Mg-Si co-doped wurtzite GaN with 12.5% Mg and 12.5% Si on the cation sites, zero pressure, one Ga<sub>36</sub>Mg<sub>6</sub>Si<sub>6</sub>N<sub>48</sub> SQS, single-domain state
functional: r2SCAN meta-GGA
remark: not checked against measurements
elastic constant C11: 343 GPa
elastic constant C12: 126 GPa
elastic constant C13: 95 GPa
elastic constant C33: 365 GPa
elastic constant C44: 95 GPa

Pca2₁ HfO<sub>2</sub> with 6.25% La on cation sites, compensated by vacancies on 1.56% of O sites, (001) film, +3% biaxial strain, Hf<sub>30</sub>La<sub>2</sub>O<sub>63</sub> SQS cell, single domain, axis 1 = long axis, axis 3 ∥ P (fluorite reference)
functional: r2SCAN+rVV10
remark: not checked against measurements
elastic constant C11: 34 GPa
elastic constant C22: 306 GPa
elastic constant C33: 305 GPa
elastic constant C23: 79 GPa
elastic constant C13: -3 GPa
elastic constant C12: -18 GPa